- (100)-oriented Si substrate (2×1, every dimer atom bonded to one H) relative to an amorphous SiO₂ substrate (4.1 OH/nm²), initial uptake of SiH3Cl with no inhibitor, precursor at 10 Pa: transition-state theory on r²SCAN+rVV10 (no better than guessing on published processes) (remark: this method missed its lab check on sticking probabilities; first steps on ideal surfaces, not a film's selectivity; one patch of a glass that a learned potential made; the slab has a lower form; this approach missed its lab check on selectivity) log10 of the uptake rate on H-terminated Si normalized to that on SiO₂ at 400 °C -7.0, log10 of the uptake rate on H-terminated Si normalized to that on SiO₂ at 500 °C -5.9, log10 of the uptake rate on H-terminated Si normalized to that on SiO₂ at 600 °C -5.0